First-principles data

LDA run on Ga3 In2 Ti3 (space group No. 187), lattice parameters set to Sc3In2Ga3 values finished: mean NN distance = 2.840 angstrom, average of the 12 shortest interatomic distances from the Ti site = 3.018 angstrom
GGA-PBEsol run on Al1 N6 Sc5 (space group No. 157), lattice parameters set to In5AlN6 values finished: mean NN distance = 2.062 angstrom, average of the 4 shortest interatomic distances from the Sc site = 2.143 angstrom